Computed values

When the (010) surface of Rb2NaMnO4 (P21/m) (11.9 Å film) is calculated with DFT-r2SCAN, the electron affinity (EA) is 2.27 eV. We ran DFT-r2SCAN on intermetallic Pt4NiCu4 (I4/mmm) and found that its elastic tensor component C33 is 245.2 GPa, its elastic tensor component C44 is 91.98 GPa, its Poisson's ratio (Voigt–Reuss–Hill average) is 0.371, its longitudinal sound velocity v_l (polycrystalline) is 4.397 km s⁻¹, its shear sound speed (polycrystalline) is 1.993 km s⁻¹ and its Debye temperature from elastic wave velocities is 282.8 K. When intermetallic AuAl(001) surface (P4/nmm) (5.3-Å-thick slab) is calculated with PET-MAD-S 1.6 (machine-learned potential), the surface formation energy is 0.68 J/m2. When intermetallic Zr2Rh2Ag(100) surface (P4/mbm) (11.2-Å-thick slab) is calculated with WC (remark: doubtful), the DOS near E_F (about ±0.2 eV) is 0.871 states/eV per atom. We ran MACE-MPA-0 (machine-learned potential) on intermetallic MgLaGa2Al (I-4m2) and found that its G_H is 43.09 GPa, its VRH Young's modulus is 106.6 GPa, its elastic tensor component C11 is 116.6 GPa, its elastic tensor component C12 is 39.57 GPa, its elastic tensor component C13 is 46.25 GPa and its elastic tensor component C33 is 111.8 GPa. We ran MACE-MPA-0 (machine-learned potential) on ordered Ba0.5Sr0.5MgCoGa2 (P4/mmm) and found that its volume is 21.9 Å3/atom. When FrAt(110) surface (Pm-3m) (9.9-Å-thick slab) is calculated with DFT-HSE06, the calculated minimum direct energy gap is 3.249 eV. We ran MS-PBEl on Mn5Cr3Co4Ge4 (P-43m) (remark: doubtful: it includes the strain energy of another functional's geometry) and found that its Cr2CoGe–Mn2CoGe mixing energy (F-43m endmembers as reference) is -72.11 meV per atom. We ran TM on the neutral rhodium vacancy in intermetallic Mg4Rh2Ag3 (P-3m1) (36 atoms/cell) and found that its DOS near E_F (about ±0.4 eV) is 0.338 states/eV per atom. We ran DFT-r2SCAN on the neutral germanium vacancy (site 3 of 10) in SnGe10Si (P3m1) (48 atoms/cell) and found that its average outward displacement of the defect's nearest neighbors is -0.285 angstrom and its maximum displacement of a host atom from its unrelaxed position is 0.449 angstrom. When the (100) face of yttrium scandium indium nitride (YScIn2N4) (I-4m2) (7.1-Å-thick slab) is calculated with N12-SX, the IP is 4.05 eV. When a neutral tellurium antisite on the bismuth site in a sheet of BiSbTe3 (20-atom cell, μ_i = μ_i(pure element)) is calculated with PET-OMat-S (machine-learned potential), the E_f is 1.06 eV. We ran DFT-PBEsol on Sr3AgIn (Cmcm) (remark: without LO-TO splitting) and found that its highest-frequency Γ mode without LO–TO splitting is 128 1/cm. When cobalt nickel oxide (Co3Ni2O8) (C2/m) is calculated with DFT-r2SCAN, the net magnetic moment μ is 0.39 μ_B/atom. When a neutral niobium antisite on the phosphorus site (site 2 of 5) in Ta3Nb3AsP5 (P1) (48 atoms/cell) is calculated with DFT-r2SCAN, the average outward displacement of the defect's nearest neighbors is 0.133 angstrom and the maximum displacement of a host atom from its unrelaxed position is 0.246 angstrom. We ran MS2 on intermetallic W4Ta7Mo5 (P-43m) and found that its volume is 16.3 Å3/atom. When the neutral hydrogen vacancy in hafnium palladium hydride (Hf2PdH2) (I4/mmm) (25-atom cell, μ_i = μ_i(pure element)) is calculated with DFT-r2SCAN, the E_f is 0.69 eV. When Pt substituting for V in tetragonal scheelite BiVO4 (I41/a) (1 in 4) is calculated with DFT-r2SCAN, the unit-cell edge length a is 5.177 angstrom, the unit-cell edge length c is 11.54 angstrom, the ⟨d_NN⟩ (dopant site, 4-fold coordination) is 1.894 angstrom and the change in average atomic volume is 1.517 %. We ran HSE12s+SOC on germanium incorporated on the aluminum sublattice in intermetallic VAl12 (Im-3) (sublattice concentration 1/24) and found that its DOS near E_F (about ±0.4 eV) is 0.362 states/eV per atom. When As substituting for Sn in SnTe3 (P4/mmm) (1 in 8) is calculated with SOGGA11 (remark: doubtful: it includes the strain energy of another functional's geometry), the energy of substitution is 1.16 eV. When InAl2As2Sb(100) surface (I-4m2) (10.6-Å-thick slab) is calculated with HSE03 (remark: doubtful: it includes the strain energy of another functional's geometry), the surface formation energy is 0.62 J/m2. When Sc6O3N2 (C2/m) is calculated with DFT (LDA) (remark: doubtful: it includes the strain energy of another functional's geometry), the enthalpy of formation is -2.79 eV atom⁻¹. When ordered Cd0.2Hg0.8Se0.4Te0.6(11-20) surface (R3m) (6.8-Å-thick slab) is calculated with HSE12s, the electron affinity (EA) is 4.14 eV. We ran HSE06+D3 on In2Sb2SeS (Pm) and found that its unit-cell edge length a is 6.688 angstrom, its length of lattice vector b is 4.022 angstrom, its unit-cell edge length c is 7.604 angstrom, its D_calc is 4.972 g/cc, its ⟨d_NN⟩ is 2.639 angstrom and its Se–neighbour distance averaged over the 3 closest atoms is 2.642 angstrom.